{"compound": "reaction SiF3N(CH3)2* → N(CH3)2* + SiF3* on Ni-terminated δ-Ni2Si(100) (axes b < a < c)", "method": "optB88-vdW//rev-vdW-DF2", "remark": "not checked against measurements", "reaction energy for separately adsorbed reactants and products [eV]": -0.08}
{"compound": "a 3-atom Co cluster on Pt(111)", "system": "lowest form found, unreacted with the surface", "method": "r2SCAN+rVV10", "remark": "this method missed its lab check; includes a change of the slab's own moment; the program warned about an electronic state", "energy released per atom when isolated adatoms aggregate into the cluster (positive if exothermic) [eV]": 0.19, "adatom detachment energy (one atom, final state an isolated adatom) [eV]": 0.56, "per-atom atomization energy of the supported cluster, to free atoms and the bare surface [eV]": 4.34}
{"compound": "H interstitial near the interface of pseudomorphic Al0.25Ga0.75N with GaN(0001)", "system": "5.0 Å into the Al0.25Ga0.75N from interface 1, the Ga face, (0001), of GaN against Al0.25Ga0.75N, bonded to 1 Ga + 1 N at charge +1, bonded to 1 Al + 2 Ga at charge -1", "method": "r²SCAN", "remark": "one site in one model; the same calculation in HSE06 missed its lab check", "effective correlation energy U for defect charge q = 0 [eV]": -1.55}
{"compound": "first intermediate in the aqueous oxidation of the Ge-Si bond of GeH(GeH3)(SiH3)-SiH3 (a cluster model of SiGe) by HO2⁻", "system": "3 further explicit waters, etchant at 1 mol/L, multistep oxidation; at this point: with the bond whole", "method": "ωB97M-V/SMD//B3LYP-D4", "WBI(Ge–Si_leaving)": 0.62, "central Ge atomic charge (IAO) [e]": -0.23, "IAO charge on the leaving Si [e]": 0.76}
{"compound": "Si-terminated Mo3Si(110) with one Mo atom 1.5 Å below the surface replaced by Ta", "method": "RPBE on rescaled rev-vdW-DF2 geometries", "remark": "the same calculation in rev-vdW-DF2 missed its lab check on pure metals", "substitutional formation energy E_form (Ta supplied by solid tantalum, Mo removed to solid molybdenum) [eV]": -0.19, "impurity segregation energy, E(this site) − E(same site type 4.1 Å deep) [eV]": -0.04}
{"compound": "rutile TiO2 with 2 In for Ti and 1 Mo for Ti in 8 formula units", "system": "lowest arrangement found, stress-free, space group Imm2, the ideal rutile cell's axes a ≤ b", "method": "PBEsol", "remark": "the same calculation in r2SCAN+rVV10 missed its lab check; the cell is polar, so this may be a frozen ferroelectric's response; undoped rutile TiO2 comes out much too soft", "soft-mode frequency (E ∥ a) [cm⁻¹]": 73, "soft phonon frequency for polarization along b [cm⁻¹]": 73, "soft-mode wavenumber along c [cm⁻¹]": 68, "fractional soft-mode contribution to ε_ion along a": 0.51, "soft-mode fraction of the ionic dielectric constant along b": 0.51, "relative weight of the soft mode in the phonon part of the permittivity (E ∥ c)": 0.34}
{"compound": "the gas-phase dissociative ionization e⁻ + Ni(C2H4)(CO)3 → Ni(C2H4)(CO)2⁺ + CO + 2 e⁻", "method": "B2GP-PLYP-D3(BJ)//ωB97X-D3(BJ)", "remark": "not checked against measurements; the double hybrid and the other functionals disagree", "reaction threshold energy from thermochemistry at 0 K [eV]": 10.45}
{"compound": "amorphous Ta2O5 with 4.7 OH per nm²", "system": "reaction C5H7O2* + H2O → Hacac + OH* at a full inhibitor layer of acetylacetone (enol) (bound by Hacac + OH* → C5H7O2* + H2O; 3.1 per nm²), 1.27 nm² cell, gas at 10 Pa", "method": "transition-state theory on rev-vdW-DF2//r2SCAN+rVV10", "remark": "r2SCAN+rVV10 missed its lab check on layers' densities and losses; one patch of a glass that a learned potential made; the slab has a lower form; the top comes before the co-reactant splits; with estimated vibrations", "activation energy of the reaction from the adsorbed state, from the local Arrhenius slope at 250 °C [eV]": 0.41, "log10 of the rate constant from the adsorbed state in s⁻¹ at 250 °C": 8.1, "log10 of the reverse rate constant in s⁻¹ at 250 °C": 9.9, "log10 of the reaction probability per surface collision at 250 °C": -4.7}
{"compound": "12.5 cat.% Ge-doped tetragonal ZrO2 (P42/nmc), dopants filling adjacent cation planes in turn normal to the polar-phase c axis", "system": "supercell of Zr28Ge4O64, σij = 0 for all components", "method": "r2SCAN+rVV10", "remark": "this method missed its lab check", "energy relative to the antipolar Pbca phase [meV per formula unit]": -121.1}
{"compound": "amorphous 3:1:2 indium-gallium-zinc oxide", "system": "O atom (bonded to 2 In and 1 Zn; to 1 In, 1 Ga and 1 Zn without the defect; 2.95 Å from the defect) at an O vacancy holding two H (charge +2; as one H on metal and a hydroxyl; the missing O was bonded to 4 In; nearest metals In at 2.0 Å, In at 2.2 Å, In at 2.3 Å, In at 2.5 Å and Ga at 3.5 Å)", "method": "LAK on r2SCAN geometries", "remark": "such values missed their lab check; a learned potential made the glass; includes a lasting rearrangement of the glass", "¹⁷O C_Q [MHz]": 2.78}
{"compound": "a-InGaZnO4 at a low density of 4.75 g/cm³", "system": "Zn atom (bonded to 4 O at 1.92 to 2.07 Å), defect-free, melt-quenched sample 7", "method": "r²SCAN", "remark": "such values missed their lab check; a learned potential made the glass", "⁶⁷Zn quadrupole coupling constant (C_Q) [MHz]": 44.5, "electric field gradient asymmetry parameter": 0.31}
{"compound": "gas-phase electron-impact dissociative ionization e + CF3COF → CF3⁺ + FCO + 2e", "system": "parent molecule: trifluoroacetyl fluoride", "method": "r2SCAN-D4//ωB97X-D3(BJ)", "reaction threshold energy from thermochemistry at 0 K [eV]": 12.68}
{"compound": "a-Al2O3 with Mo(110) top and bottom electrodes", "system": "mean line of the regular Mo atoms inside the electrode in a stack", "method": "PBEsol ΔSCF on r2SCAN geometries", "remark": "one small model of the interface; the stack has a lower, rebuilt form", "Mo 3d5/2 binding energy relative to the Fermi level, calibrated to one measured line [eV]": 228.13}
{"compound": "4H-carborundum", "space_group": "P6_3mc", "system": "tantalum replacing silicon, most stable configuration of each charge state", "method": "r²SCAN", "remark": "not checked against measurements", "defect relaxation volume in charge state -1 at EF = E_VBM [Å3]": 9.2, "defect relaxation volume in charge state -1 at EF = E_CBM [Å3]": 8.9, "strain derivative of the defect formation energy, dE_f/dε, for biaxial tension in the (001) plane, q = -1, EF at the VBM [meV/%]": -299, "dE^f/dε under [100] uniaxial tension, charge state -1, EF = EV [meV/%]": -120}
{"compound": "solid-state Ru(C5H5)(CO)2Cl", "system": "crystal of discrete molecules packed in P21/c, 4 f.u. in the primitive cell", "method": "r2SCAN+rVV10//rev-vdW-DF2", "remark": "the same calculation in rev-vdW-DF2 missed its lab check on differences between like compounds", "energy of sublimation in the static-lattice approximation [kJ/mol]": 107.7, "molar enthalpy of sublimation at T = 298 K [kJ/mol]": 102.2}
{"compound": "aqueous conversion of [Ni(C2H8N2)(OH)(H2O)3]⁺ (octahedral, triplet, ligand bound by 2 amine N) to [Ni(C2H8N2)(OH)(H2O)]⁺ (square planar, singlet, ligand bound by 2 amine N)", "system": "balanced by liquid water; ligand, in any protonation state: ethylenediamine", "method": "LC-ωPBE-D3(BJ)/SMD//B3LYP-D4 with no outer waters", "remark": "not checked against measurements", "standard ΔG at 25 °C [kJ/mol]": 9.9}